B3LYP-D4/C-PCM with no outer waters predicts that aqueous [GeCl(OH)3] (tetrahedral, singlet) has a Ge–Cl bond length of 2.153 angstrom and a length of the Ge–O(H) bond of 1.771 angstrom.